First-principles data

We ran optB88-vdW//rev-vdW-DF2 on CHCOH adsorbed on Al/Cu-terminated η2-CuAl(001) (axes b < c < a) (remark: the same calculation in rev-vdW-DF2 missed its lab check on binding energies) and found that its adsorption free energy in the harmonic approximation at 200 °C and 10 Pa is -1.40 eV, its adsorption free energy in the harmonic approximation at 300 °C and 10 Pa is -1.13 eV and its adsorption free energy in the harmonic approximation at 400 °C and 10 Pa is -0.86 eV. When CH3Cl on the Al-terminated (10-11) surface of Ni2Al3 is calculated with r²SCAN+rVV10//rev-vdW-DF2 (remark: the same calculation in rev-vdW-DF2 missed its lab check on binding energies), the adsorption free energy in the harmonic approximation at 200 °C and 10 Pa is 0.55 eV, the adsorption free energy in the harmonic approximation at 300 °C and 10 Pa is 0.76 eV and the adsorption free energy in the harmonic approximation at 400 °C and 10 Pa is 0.96 eV. We ran rev-vdW-DF2 on the NO adsorbate on Rh(100) (remark: this method missed its lab check on binding energies) and found that its adsorption free energy in the harmonic approximation at 200 °C and 10 Pa is -1.53 eV, its adsorption free energy in the harmonic approximation at 300 °C and 10 Pa is -1.29 eV and its adsorption free energy in the harmonic approximation at 400 °C and 10 Pa is -1.04 eV. When the CH3NC(CH3)NCH2 adsorbate on the Al/Ru-terminated RuAl(110) facet is calculated with optB88-vdW//rev-vdW-DF2 (remark: the same calculation in rev-vdW-DF2 missed its lab check on binding energies), the adsorption free energy in the harmonic approximation at 200 °C and 10 Pa is -1.57 eV, the adsorption free energy in the harmonic approximation at 300 °C and 10 Pa is -1.27 eV and the adsorption free energy in the harmonic approximation at 400 °C and 10 Pa is -0.97 eV. When Co(acac)3 adsorbed on Co/Si-terminated CoSi2(110) (acac: acetylacetonate) is calculated with r²SCAN+rVV10//rev-vdW-DF2 (remark: the same calculation in rev-vdW-DF2 missed its lab check on binding energies), the adsorption free energy in the harmonic approximation at 200 °C and 10 Pa is -0.74 eV, the adsorption free energy in the harmonic approximation at 300 °C and 10 Pa is -0.35 eV and the adsorption free energy in the harmonic approximation at 400 °C and 10 Pa is 0.04 eV. When the Si-terminated HfSi(210) slab with SiBr2 adsorbed (bulk axes b < c < a) is calculated with r²SCAN+rVV10//rev-vdW-DF2 (remark: the same calculation in rev-vdW-DF2 missed its lab check on binding energies; some starts fell apart, so it may be short-lived), the adsorption free energy in the harmonic approximation at 200 °C and 10 Pa is -1.77 eV, the adsorption free energy in the harmonic approximation at 300 °C and 10 Pa is -1.51 eV and the adsorption free energy in the harmonic approximation at 400 °C and 10 Pa is -1.25 eV. We ran RPBE//rev-vdW-DF2 on cyclo[C(CH2)CHCHCHCH] adsorbed on Al-terminated D0₂₃-ZrAl3(110) (remark: the same calculation in rev-vdW-DF2 missed its lab check on binding energies) and found that its adsorption free energy in the harmonic approximation at 200 °C and 10 Pa is 0.29 eV, its adsorption free energy in the harmonic approximation at 300 °C and 10 Pa is 0.55 eV and its adsorption free energy in the harmonic approximation at 400 °C and 10 Pa is 0.80 eV. When SiBr3Cl adsorbed on Sc/Si-terminated ScSi(010) (axes c < a < b) is calculated with r²SCAN+rVV10//rev-vdW-DF2 (remark: the same calculation in rev-vdW-DF2 missed its lab check on binding energies), the adsorption free energy in the harmonic approximation at 200 °C and 10 Pa is -1.90 eV, the adsorption free energy in the harmonic approximation at 300 °C and 10 Pa is -1.65 eV and the adsorption free energy in the harmonic approximation at 400 °C and 10 Pa is -1.41 eV.